DFT results

[HSE06] Hf2S5SeTi, nanosheet: calculated band gap = 1.24 eV
[PBE] BaMnSb2 (I4/mmm, tetragonal), uniaxial ε_[110] = +1.5%, ε⊥ = 0: average nearest-neighbor distance ⟨dNN⟩ = 3.063 Å, minimum first-shell distance around Mn = 2.745 Å, longest Mn bond length in the first coordination shell = 2.745 Å
[PBE] As6LaMn2Pt2 (C2/c, monoclinic): largest single-site spin moment (m_max) = 2.760 Bohr magnetons
[PBE] Al2As3Ga (P3m1, trigonal) (remark: doubtful): average electronic part of the relative permittivity = 11.21, zero-frequency electronic refractive index (directional average) = 3.348